Simulation summary

We ran r²SCAN+D3(BJ) on Al2S2BrI (space group Pmm2) (remark: doubtful) and found that its electron effective mass is 0.43 m_e. We ran PBEsol on Hf2ZrCaO7 (space group C2) (remark: without LO-TO splitting) and found that its highest zone-center phonon is 838 cm-1.